ordered ScRu2Ga0.5In0.5 [P4/mmm] / r²SCAN / DOS near EF (about ±0.4 eV): 1.019 states/eV per atom
Mg3Y3Ir2Zn [P31m], Zr_{Y}, site fraction 1/9 / HSE06 / DOS near EF (about ±0.4 eV): 0.557 states/eV per atom
ordered Sc2In0.5Ga0.5N [P-6m2], S_{N}, site fraction 1/8 / PBEsol / DOS near EF (about ±0.4 eV): 0.506 states/eV per atom
HfZrTaSe6, freestanding sheet / BLYP / DOS near EF (about ±0.4 eV): 0.405 states/eV per atom
Nb4VRu [P4/mmm] / SOGGA / DOS near EF (about ±0.4 eV): 0.898 states/eV per atom
Sc4Rh7Ge6 [Im-3m] / r2SCAN+SOC / DOS near EF (about ±0.4 eV): 0.411 states/eV per atom
9R-barium ruthenate [R-3m], In_{Ru} (site 1 of 2), site fraction 1/6 / r2SCAN+SOC / DOS near EF (about ±0.4 eV): 0.562 states/eV per atom
HfTaC2 [P3m1] / PBEsol / DOS near EF (about ±0.4 eV): 0.249 states/eV per atom
CaNi5 [P6/mmm], neutral H interstitial, 36-atom cell / r2SCAN+rVV10 / DOS near EF (about ±0.4 eV): 0.986 states/eV per atom / electron spin polarization in an energy window around EF: -62.64 % / total magnetization of the cell: 14.66 μB / maximum site-projected spin moment: 0.613 μB
SrMg2PtGe [I4mm] / PBEsol / DOS near EF (about ±0.4 eV): 0.467 states/eV per atom
Sc2RuNi [P4/mmm], Au_{Ni}, site fraction 1/8 / rVV10 / DOS near EF (about ±0.4 eV): 0.468 states/eV per atom
SrMnP [P4/nmm], Cr_{Mn}, site fraction 1/8 / r2SCAN+rVV10 / DOS near EF (about ±0.4 eV): 0.521 states/eV per atom / electron spin polarization in an energy window around EF: -29.10 % / total magnetization of the cell: 16.39 μB / maximum site-projected spin moment: 2.471 μB
ordered HfTa3Si1.5Ge0.5 [C2] / r2SCAN-L / DOS near EF (about ±0.4 eV): 0.551 states/eV per atom
TaNbMo2C2 [P3m1] / r2SCAN+D3(BJ) / DOS near EF (about ±0.4 eV): 0.366 states/eV per atom
Ba2Au5Ag5 [Pmmm], neutral Ba vacancy (next to 12 Ag and 6 Au), 24-atom cell / PBEsol / DOS near EF (about ±0.4 eV): 0.324 states/eV per atom
TiNiAl5 [R3m], Si_{Al} (site 5 of 5), site fraction 1/20 / r²SCAN / DOS near EF (about ±0.4 eV): 0.469 states/eV per atom